Calculations on the hcp Ru(0001) / 7.2 O atoms per nm² / CsCl-type RuAl(110) junction (bottom-up layer order, 15:8 surface-cell ratio, up to 2% applied strain, close-packed rows parallel) with r²SCAN (remark: an idealized interface; a lower structure may exist) yield a mean Bader partial charge of O in the interlayer of -1.65 e, a nearest-neighbour O–Al spacing (minimum) of 1.78 Å and a nearest-neighbour O–Ru spacing (minimum) of 2.05 Å.